{"compound": "HgPd", "space_group": "P213", "system": "(001) surface plane, t_film = 13.0 Å", "method": "r2SCAN+SOC", "density of states within about 0.2 eV of the Fermi level [states/eV per atom]": 0.288}
{"compound": "AlNiCoRu", "system": "film, in (100) orientation,, ~7 Å thick, outermost Al replaced by Pt", "method": "HSE12s", "density of states within about 0.2 eV of the Fermi level [states/eV per atom]": 0.222, "spin polarisation near the Fermi level [%]": -9.95, "largest spin moment on one atom [μB]": 2.531}
{"compound": "Al2Fe3Ge", "space_group": "P63/mmc", "system": "(10-10) surface plane, t_film = 8.4 Å", "method": "DFT (r2SCAN)", "density of states within about 0.2 eV of the Fermi level [states/eV per atom]": 0.525, "spin polarisation near the Fermi level [%]": -38.41, "largest spin moment on one atom [μB]": 2.747}
{"compound": "InAuHf", "space_group": "P-6m2", "system": "(11-20) surface plane, t_film = 7.0 Å", "method": "DFT (r2SCAN)", "density of states within about 0.2 eV of the Fermi level [states/eV per atom]": 0.772}
{"compound": "Zn2AuMg", "space_group": "I-4m2", "system": "(100) surface plane, t_film = 12.2 Å", "method": "DFT (r2SCAN)", "density of states within about 0.2 eV of the Fermi level [states/eV per atom]": 0.254}
{"compound": "ZnPt2Sc", "space_group": "I-4m2", "system": "(100) surface plane, t_film = 5.7 Å", "method": "DFT (PBEsol)", "density of states within about 0.2 eV of the Fermi level [states/eV per atom]": 0.698}
{"compound": "RhPd2In6", "space_group": "P-3m1", "system": "(10-10) surface, 7.8 Å film", "method": "DFT (PBEsol)", "remark": "doubtful", "density of states within about 0.2 eV of the Fermi level [states/eV per atom]": 0.486}
{"compound": "Ag6Au2Mn", "space_group": "C2/m", "system": "(001) surface plane, t_film = 12.1 Å", "method": "DFT (LDA)", "density of states within about 0.2 eV of the Fermi level [states/eV per atom]": 0.395, "spin polarisation near the Fermi level [%]": -22.15, "largest spin moment on one atom [μB]": 3.985}
{"compound": "CuPd8Ge2", "space_group": "Immm", "system": "(001) surface plane, t_film = 11.5 Å", "method": "DFT (r2SCAN)", "density of states within about 0.2 eV of the Fermi level [states/eV per atom]": 0.423}
{"compound": "GaCuIrV", "system": "film, in (110) orientation,, ~10 Å thick, outermost Cu replaced by Ag", "method": "DFT (PBEsol)", "density of states within about 0.2 eV of the Fermi level [states/eV per atom]": 0.721, "spin polarisation near the Fermi level [%]": -15.74, "largest spin moment on one atom [μB]": 1.056}
{"compound": "SnAgDy", "space_group": "P63mc", "method": "hybrid DFT (HSE06)", "remark": "doubtful", "density of states within about 0.2 eV of the Fermi level [states/eV per atom]": 1.601}
{"compound": "copper germanide (Cu3Ge)", "space_group": "P63/mmc", "method": "r2SCAN+rVV10", "density of states within about 0.2 eV of the Fermi level [states/eV per atom]": 0.266}